Calculated properties

compound; symmetry; system; functional; remark; result
rhombohedral LN; R3c, #161; LiNbO3-type structure, in tension along [10-11], other stresses relaxed; r²SCAN; "the structure may change to another form before the highest stress; past the first instability in r2SCAN"; separation of the lithium–oxygen neighbours most extended by the load at 22.5% applied tensile strain 3.398 Å
LiTaO3; R3c; LiNbO3-type structure, in shear on (0001) along [-1100], other stresses relaxed; r²SCAN; -; "Li-O bond length (most elongated bond of this type) under a shear strain of 0% 2.034 Å; Li-O bond length (most elongated bond of this type) under a shear strain of 1.4% 2.048 Å; Li-O bond length (most elongated bond of this type) under a shear strain of 3.5% 2.072 Å; Li-O bond length (most elongated bond of this type) under a shear strain of 7% 2.122 Å; Li-O bond length (most elongated bond of this type) under a shear strain of 10.5% 2.190 Å; Li-O bond length (most elongated bond of this type) under a shear strain of 14% 2.279 Å"